TaRu6N7 [R-3, No. 148]; r²SCAN (remark: doubtful: it includes the strain energy of another functional's geometry); formation enthalpy 0.33 eV per atom
RuVO4 [Cmmm, No. 65]; LAK (remark: doubtful: it includes the strain energy of another functional's geometry); formation enthalpy -1.95 eV per atom